TaW (Cmmm) (-3.6% biaxial strain in the (100) plane) was studied in DFT-PBEsol, where its V/N equals 15.9 Å³ per atom.
NbVN2 (Pmm2) (+1.5% biaxial strain in the (001) plane) was studied in DFT-PBEsol, where its longest center-to-vertex distance in the N coordination polyhedron equals 2.185 Å and its (001) out-of-plane strain equals -0.812 %.